First-principles data

cristobalite-type PNO (No. 24), neutral P vacancy defect, calculated in a cell of 48 atoms / DD-RSH-CAM (remark: doubtful) / theoretical largest eigenvalue gap in the neighborhood of the Fermi level: 2.931 eV
(010)-oriented HfFe2PbO6 surface (No. 31), 11.1 Å thin film / HSE06 (remark: not the ground state) / maximum site-projected spin moment: 4.164 μB
BaRhIrSn2 (P4/nmm), (100) surface, 9.2 Å film / vdW-DF-cx (remark: doubtful: it includes the strain energy of another functional's geometry) / surface energy per unit area: 1.19 J/m^2
Mg4SiGeO8 (Pmc21) / HSE06 (remark: doubtful: it includes the strain energy of another functional's geometry) / mixing energy relative to Mg2SiO4 and Mg2GeO4 in the Pnma structure: 3.346 meV/atom
ordered MnGa0.25Al0.75 (No. 47) / PBEsol+DMFT / maximum PM-phase persistent d-shell moment: 2.664 μB / maximum instantaneous local moment of a d shell: 3.041 μB
(100)-oriented InRh2Pu2 surface (No. 127), 7.4 Å thin film / PET-OMat-S (machine-learned potential) / surface energy per unit area: 1.18 J/m^2
(110)-oriented Sc3Te2S2 surface (No. 12), 10.7 Å thin film / PET-OMat-S (machine-learned potential) / surface energy per unit area: 0.53 J/m^2
Ni6MgAs3P (No. 187) / LDA (remark: doubtful: it includes the strain energy of another functional's geometry) / mixing energy relative to MgNi6As4 and MgNi6P4 in the P-6m2 structure: -19.26 meV/atom
Ir7Sc4Ge6 (No. 229), Ti at the Sc position, 1 out of 8 / r2SCAN / ΔE_sub: 1.22 eV
Ga2Mg (No. 227), neutral Mg vacancy defect, calculated in a cell of 48 atoms / LDA (remark: doubtful) / electronic DOS in a window of about ±0.4 eV centered on the Fermi energy: 0.448 states/eV per atom
Rh2BaSb (No. 166), Ge at the Sb position, 1 out of 8 / PBEsol / electronic DOS in a window of about ±0.4 eV centered on the Fermi energy: 0.511 states/eV per atom
(110)-oriented gadolinium niobate surface (No. 15), 14.4 Å thin film / PBEsol / average nearest-neighbor distance: 1.952 Å / vertical distance between the film's topmost and bottommost nuclei: 13.38 Å / smallest interatomic separation: 1.828 Å
Pt2NiCo5Fe6 (No. 38) / PBEsol / electronic DOS in a window of about ±0.4 eV centered on the Fermi energy: 0.995 states/eV per atom / spin polarization ratio near the Fermi energy: -52.78 % / maximum site-projected spin moment: 2.775 μB / mixing energy relative to Fe3Co3Pt and Fe3Ni3Pt in the I4mm structure: 14.83 meV/atom
AlCu2Ca (No. 194), neutral Ca antisite on the Al site, vs. pure elements, 32 atoms/cell / HSE06 (remark: doubtful: it includes the strain energy of another functional's geometry) / formation enthalpy: 2.35 eV
(010)-oriented Ag6Au2Sb surface (No. 71), 13.0 Å thin film / HISS / theoretical band gap Eg: 0.00 eV
Ga5InSe5S (No. 8), isolated sheet, number of layers: 2 / r2SCAN+D3(BJ) (remark: doubtful) / EA: 3.68 eV